Hf3ZrO8 (Pmm2) ((100) plane strained biaxially by +1.6%, remaining dimensions unchanged) was studied in DFT (PBE), where its average electron effective mass equals 1.06 m0.

Within DFT (PBE), InScN2 (P3m1) is found to have an average electron effective mass of 0.20 m0.

Within PBEsol+D3, CdZn2Te3 (P3m1) (-1% [1-100] uniaxial strain) is found to have an average electron effective mass of 0.06 m0.

Within GLLB-SC, Mo4S3Se2Te3 (Pm) (biaxial ε∥ = +3%, (001) plane) (remark: doubtful) is found to have an average electron effective mass of 0.63 m0.

Within DFT (PBE), MgAs2O6 (P42/mnm) is found to have an average electron effective mass of 0.27 m0.

Pb2AlNbO6 (P4/mmm) (biaxial ε∥ = +1%, (001) plane) was studied in DFT-LDA (remark: doubtful), where its average electron effective mass equals 0.41 m0.

Within DFT (PBE), β-lead fluoride is found to have an average electron effective mass of 0.69 m0.

gold(I) sulfate (Fddd) was studied in r²SCAN+D4, where its average electron effective mass equals 0.78 m0.